Calculated properties

At the PBEsol level, ScPdAg (space group Cmcm) shows a lowest optical phonon frequency at Γ (imaginary shown as negative) of 60.28 cm-1.
At the r²SCANh level, Pb8S3SeTe4 (space group R-3m) shows a theoretical E_g of 1.23 eV.